anatase TiO2 co-doped with 1 Gd on Ti and 1 F on O sites per 8 formula units, most stable configuration found, fully relaxed cell, Cm symmetry, parent anatase axes a ≤ b | r2SCAN+rVV10 (remark: this method missed its lab check; the cell is polar, so this may be a frozen ferroelectric's response) | soft-mode share of the ionic permittivity along c 0.31